L12 Al3Sc (space group Pm-3m), Fe on Sc's site | DFT (PBEsol) (remark: not checked against measurements) | diagonal component of the isotropic elastic dipole tensor, P_11 = P_22 = P_33 (positive for lattice expansion): -5.5 eV
Ag (space group Fm-3m), Sn on Ag's site | DFT (r2SCAN) (remark: the same calculation in PBEsol missed its lab check) | diagonal component of the isotropic elastic dipole tensor, P_11 = P_22 = P_33 (positive for lattice expansion): 3.7 eV
B2 AlRu (space group #221), In substituting for Ru (In(Ru)) | DFT (r2SCAN) (remark: not checked against measurements) | diagonal component of the isotropic elastic dipole tensor, P_11 = P_22 = P_33 (positive for lattice expansion): 10.9 eV
diamond cubic Si (space group Fd-3m), interstitial Ar, in the lowest form on its migration path | DFT (PBEsol) (remark: a rival form or path lies close; the same calculation in r2SCAN missed its lab check) | diagonal component of the isotropic elastic dipole tensor, P_11 = P_22 = P_33 (charge state 0, positive for lattice expansion): 13.6 eV
rocksalt MgO, Pb substituting for Mg (Pb(Mg)), most stable configuration of each charge state | hybrid DFT (HSE06) (remark: not checked against measurements) | one third of the trace of the isotropic elastic dipole tensor, Tr(P)/3, in the +2 charge state with the Fermi energy at the valence-band edge (positive if the defect expands the lattice): 13.4 eV
zincblende SiGe, S substituting for Si (S(Si)), chemically ordered alloy, most stable configuration at every charge state | hybrid DFT (HSE06) (remark: not checked against measurements) | diagonal component of the isotropic elastic dipole tensor, P_11 = P_22 = P_33 (charge state 0, positive for lattice expansion): 2.2 eV
fcc Ir, substitutional Ag impurity (Ag(Ir)) | DFT (r2SCAN) (remark: the same calculation in PBEsol missed its lab check) | diagonal component of the isotropic elastic dipole tensor, P_11 = P_22 = P_33 (positive for lattice expansion): 5.4 eV
rocksalt ZrN (space group #225), He interstitial (He(i)), in the energetically most favorable arrangement on its migration route | DFT (PBEsol) (remark: not checked against measurements) | diagonal component of the isotropic elastic dipole tensor, P_11 = P_22 = P_33 (positive for lattice expansion): 8.1 eV
B2 AlNi, Co substituting for Ni (Co(Ni)) | RPBE (remark: not checked against measurements) | diagonal component of the isotropic elastic dipole tensor, P_11 = P_22 = P_33 (positive for lattice expansion): -0.9 eV
fluorite-type CoSi2 (space group Fm-3m), Al on Co's site | RPBE (remark: not checked against measurements) | diagonal component of the isotropic elastic dipole tensor, P_11 = P_22 = P_33 (positive for lattice expansion): 11.8 eV
Al (space group Fm-3m), Mo on Al's site | RPBE (remark: the same calculation in PBEsol missed its lab check) | diagonal component of the isotropic elastic dipole tensor, P_11 = P_22 = P_33 (positive for lattice expansion): -2.5 eV
Mo (space group Im-3m), Mg on Mo's site | DFT (r2SCAN) (remark: the same calculation in PBEsol missed its lab check) | diagonal component of the isotropic elastic dipole tensor, P_11 = P_22 = P_33 (positive for lattice expansion): 1.1 eV
zincblende GaAs (space group #216), W interstitial (W(i)), most stable configuration of each charge state | DFT (r2SCAN) | diagonal component of the isotropic elastic dipole tensor, P_11 = P_22 = P_33 (charge state 0, positive for lattice expansion): 3.6 eV
bcc Ta, substitutional Mn impurity (Mn(Ta)) | RPBE (remark: the same calculation in PBEsol missed its lab check) | diagonal component of the isotropic elastic dipole tensor, P_11 = P_22 = P_33 (positive for lattice expansion): -8.8 eV
B1 TaC, Mn substituting for Ta (Mn(Ta)) | RPBE (remark: not checked against measurements) | diagonal component of the isotropic elastic dipole tensor, P_11 = P_22 = P_33 (positive for lattice expansion): -4.0 eV
alpha-Fe, substitutional Li impurity (Li(Fe)) | RPBE (remark: this method missed its lab check) | diagonal component of the isotropic elastic dipole tensor, P_11 = P_22 = P_33 (positive for lattice expansion): 1.5 eV
fluorite CaF2, F vacancy defect (Vac(F)), most stable configuration of each charge state | DD-r2SCAN (remark: the supercell may bias an open shell's anisotropy; not checked against measurements) | diagonal component of the isotropic elastic dipole tensor, P_11 = P_22 = P_33 (charge state 0, positive for lattice expansion): 0.8 eV
alpha-W, substitutional Ru impurity (Ru(W)) | RPBE (remark: the same calculation in PBEsol missed its lab check) | diagonal component of the isotropic elastic dipole tensor, P_11 = P_22 = P_33 (positive for lattice expansion): -3.3 eV
3C-SiC, Nb substituting for Si (Nb(Si)), most stable configuration of each charge state | hybrid DFT (HSE06) (remark: not checked against measurements) | one third of the trace of the isotropic elastic dipole tensor, Tr(P)/3, in the +1 charge state with the Fermi energy at the valence-band edge (positive if the defect expands the lattice): 10.3 eV
diamond (C), Mg interstitial (Mg(i)), in the energetically most favorable arrangement on its migration route | hybrid DFT (HSE06) (remark: the same calculation in r2SCAN missed its lab check) | one third of the trace of the isotropic elastic dipole tensor, Tr(P)/3, in the +2 charge state with the Fermi energy at the valence-band edge (positive if the defect expands the lattice): 41.1 eV
rock-salt TiN (space group Fm-3m), interstitial H, in the lowest form on its migration path | DFT (r2SCAN) (remark: a rival form or path lies close; not checked against measurements) | diagonal component of the isotropic elastic dipole tensor, P_11 = P_22 = P_33 (positive for lattice expansion): 5.2 eV
fluorite-type NiSi2, Ni vacancy defect (Vac(Ni)) | RPBE (remark: not checked against measurements) | diagonal component of the isotropic elastic dipole tensor, P_11 = P_22 = P_33 (positive for lattice expansion): -5.6 eV
fcc Au, lattice vacancy (Vac(Au)), in the energetically most favorable arrangement on its migration route | RPBE (remark: the same calculation in PBEsol missed its lab check) | diagonal component of the isotropic elastic dipole tensor, P_11 = P_22 = P_33 (positive for lattice expansion): -5.8 eV
hcp Co, substitutional Ta impurity (Ta(Co)) | RPBE (remark: this method missed its lab check) | diagonal component of the isotropic elastic dipole tensor, P_11 = P_22 = P_33 (positive for lattice expansion): 7.3 eV
diamond-cubic Ge (space group #227), lattice vacancy (Vac(Ge)), most stable configuration of each charge state | DD-r2SCAN (remark: the spin is unsure) | one third of the trace of the isotropic elastic dipole tensor, Tr(P)/3, in the -1 charge state with the Fermi energy at the valence-band edge (positive if the defect expands the lattice): -7.1 eV
bcc Nb, substitutional Zn impurity (Zn(Nb)) | DFT (PBEsol) (remark: this method missed its lab check) | diagonal component of the isotropic elastic dipole tensor, P_11 = P_22 = P_33 (positive for lattice expansion): -4.1 eV
Cu (space group Fm-3m), In on Cu's site | DFT (r2SCAN) (remark: the same calculation in PBEsol missed its lab check) | diagonal component of the isotropic elastic dipole tensor, P_11 = P_22 = P_33 (positive for lattice expansion): 10.0 eV